Simulation summary

tetragonal InNiLa₂ (P4/mmm, no. 123)
functional: DFT-r2SCAN
mean La Bader volume: 24.2 Å3
mean Ni Bader volume: 22.7 Å3
mean In Bader volume: 34.1 Å3

tetragonal In₂Pd₈P (P4/mmm, no. 123)
functional: DFT-r2SCAN
imaginary part of the interband dielectric function at 0.5 eV: 40
imaginary part of the interband dielectric function at 0.75 eV: 38
imaginary part of the interband dielectric function at 1 eV: 51
imaginary part of the interband dielectric function at 1.25 eV: 50
imaginary part of the interband dielectric function at 1.5 eV: 34
imaginary part of the interband dielectric function at 2 eV: 23

Pd9AuTe2 (P4/mmm)
functional: DFT-r2SCAN
mean Pd Bader volume: 15.6 Å3
mean Au Bader volume: 17.8 Å3
mean Te Bader volume: 18.6 Å3

TiTa2B6 (P6/mmm)
functional: DFT-r2SCAN
average QTAIM charge of Ti: 1.49 e
average QTAIM charge of Ta: 1.54 e
average QTAIM charge of B: -0.76 e

Rb4Pu3ZrS8 (R-3m)
functional: r2SCAN+rVV10
electron occupation of the 3p subshell per sulfur atom: 4.8
band center ε_3p − EF of occupied S states: -3.83 eV

SrLaVO4 (Cc)
functional: r2SCAN+U
effective electron mass m*e (∥ [101]): 1.1 m0
effective electron mass m*e (∥ [101̄]): 3.5 m0

monoclinic Ti₄C₃ (C2/m, no. 12)
functional: DFT-r2SCAN
mean Ti Bader volume: 9.9 Å3
mean C Bader volume: 13.6 Å3

Rb2InAcCl6 (P21/c)
functional: r2SCAN+rVV10
volume: 35 Å3/atom